DFT results

We ran RPBE-D3//r²SCAN+rVV10 on BiPh3 adsorbed on hydroxylated α-Al2O3(0001), with 15.3 bridging OH per nm² (molecular adsorption, coverage 0.73 nm⁻²) (remark: not checked against measurements) and found that its adsorption energy (negative if bound) is -1.29 eV.